Calculated properties

| formula | symmetry | case | theory | near-Fermi-level density of states (DOS, window half-width ≈ 0.4 eV) [states/eV per atom] |
|---|---|---|---|---|
| MnP-type RhGe | - | - | AM05 | 0.441 |
| orthorhombic Ta3CN2 | Pmm2, no. 25 | neutral vacant tantalum site (Va_Ta) (site 1 of 4), 24-atom cell | GGA-PBEsol | 0.331 |
| rhombohedral Si3C | R-3m, no. 166 | - | TPSS | 0.149 |
| tetragonal WSi2 | - | under -3.6% of biaxial strain in the (001) plane | GGA-PBE | 0.156 |